Q: What does PBEsol give for the (110) surface of MgSnBi2 (space group I-42d) (7.1 Å film)?
A: The electron affinity is 4.31 eV.

Q: What does vdW-DF give for the VHfO4 (001) surface (space group P2_1/c) (film thickness 9.7 Å)?
A: The electron affinity is 4.98 eV.